Computed values

reaction Ru(acac)2(CO)2* → Ru(acac)2(CO)* + CO* on Ru(0001) precovered with 4.4 C2H5 per nm², 1.59 nm² cell, acac: acetylacetonate by RPBE//rev-vdW-DF2 (remark: the layer rearranges into a higher form than its reference, and a lower one may exist; the search may have missed a lower arrangement of the layer) → ETS(covered) − ETS(clean), both relative to the gas phase 3.26 eV
H2O(ads) → OH(ads) + H(ads) on Mo(110) at a C6H6 precoverage of 1.7 nm⁻², supercell area of 1.75 nm² by optB88-vdW//rev-vdW-DF2 (remark: the same calculation in rev-vdW-DF2 missed its lab check on clean surfaces' barriers; the clean surface's cell may differ in width) → ETS(covered) − ETS(clean), both relative to the gas phase 0.08 eV
reaction Rh(MeCp)(chd)* → Rh(cyclo[CH2CHCHCHCHCH])(MeCp)* + H* on Rh(111) precovered with 1.3 (MeCp) per nm², 1.57 nm² cell, chd: 1,3-cyclohexadiene by RPBE//rev-vdW-DF2 → ETS(covered) − ETS(clean), both relative to the gas phase 0.45 eV
Ir(acac)(CO)2* → Ir(CH3C(O)CC(CH3)O)(CO)2* + H* on Ir(111) with 5.6 preadsorbed NH per nm², 1.61 nm² cell, acac: acetylacetonate by optB88-vdW//rev-vdW-DF2 (remark: the same calculation in rev-vdW-DF2 missed its lab check on clean surfaces' barriers; the layer has a lower arrangement that the search missed; the barrier may be far too high, as the path may not begin at the reactant's lowest pose; the layer rearranges into a higher form than its reference, and a lower one may exist; the search may have missed a lower arrangement of the layer; it binds differently on the clean surface) → ETS(covered) − ETS(clean), both relative to the gas phase 0.80 eV